Calculated properties

magnesium indium aluminum sulfide MgInAlS$_{4}$ (No. 82) by hybrid DFT (HSE06) -> calculated band gap 3.57 eV
Nb$_{4}$SnC$_{2}$Se (No. 187) by DFT (r2SCAN) -> imaginary part of the interband dielectric function at 3 eV 11, imaginary part of the interband dielectric function at 5 eV 11
gadolinium aluminum silicide GdAl$_{2}$Si$_{2}$ (No. 164) by DFT (r2SCAN) -> Drude plasma frequency 4.45 eV, v$_{F}$,rms 6.72 ×10⁵ m/s, product of resistivity and mean free path 18.1 ×10⁻¹⁶ Ω m², ω$_{p}$,min 1.85 eV, Drude plasma energy (maximum over directions) 5.29 eV, resistivity scaling figure of merit ρλ for the best axis 13.1 ×10⁻¹⁶ Ω m²
intermetallic BaZn$_{2}$Al$_{4}$ (No. 65) by DFT (r2SCAN) -> volume 20.4 Å³/atom
C10H18O6 (P21/c) by r2SCAN+rVV10 -> C 2p electron count per atom (filled states) 2.7, centroid of the occupied C 2p PDOS (E$_{VBM}$ = 0) -4.90 eV, H 1s electron count per atom (filled states) 0.6, centroid of the occupied H 1s PDOS (E$_{VBM}$ = 0) -5.36 eV, O 2p electron count per atom (filled states) 4.8, centroid of the occupied O 2p PDOS (E$_{VBM}$ = 0) -3.90 eV
PtTe$_{2}$Se$_{2}$ (No. 12) by r2SCAN+rVV10 -> bare Drude plasma energy 2.17 eV, lowest principal unscreened plasma frequency 1.53 eV, lowest plasmon energy ħω_pl 18.00 eV, total solar absorptance of an opaque surface 56 %, daylight transmission at 10 nm thickness 29 %, hyperbolic window width 0.00 eV
PtC$_{4}$O$_{2}$N$_{2}$H$_{10}$Cl$_{2}$ (No. 2) by r2SCAN+rVV10 -> closest H–O contact distance 0.99 Å, closest H–C contact distance 1.09 Å, closest N–C contact distance 1.28 Å, closest N–Pt contact distance 1.99 Å, closest H–Cl contact distance 2.14 Å
yttrium scandium zirconium antimonide YSc$_{2}$ZrSb$_{2}$ (No. 107) by DFT (r2SCAN) -> Y-4d N(E$_{F}$) per eV per Y atom 0.62, Sc-3d N(E$_{F}$) per eV per Sc atom 1.24, Zr-4d N(E$_{F}$) per eV per Zr atom 1.16, Sb-5s N(E$_{F}$) per eV per Sb atom 0.006, Sb-5p N(E$_{F}$) per eV per Sb atom 0.062
barium praseodymium manganese oxide BaPrMn$_{2}$O$_{5}$ (No. 123) by r2SCAN+U -> μ$_{net}$ without 4f moments 0.00 μB per formula unit
lanthanum iridium antimonide La$_{3}$Ir$_{3}$Sb$_{4}$ (No. 220) by DFT (r2SCAN) -> formation energy -0.89 eV/atom
BaEu(OH)2Cl2 (P3m1) by r2SCAN shifted to the HSE06 gap -> index of refraction at 589 nm for light polarized perpendicular to the c-axis 1.72, n$_{c}$(589 nm) 1.71
rubidium lanthanum rhenium nitride Rb$_{2}$LaReN$_{4}$ (No. 82) by r2SCAN shifted to the HSE06 gap -> direct absorption onset at α = 1 μm⁻¹ 3.00 eV, calculated absorption threshold measured from the band-gap energy 0.12 eV, direct absorption onset at α = 10 μm⁻¹ 3.42 eV, direct optical absorption coefficient α at λ = 589 nm 0.00 per μm, ideal solar cell efficiency for a 0.5 μm thick absorber with direct absorption only 4.4 %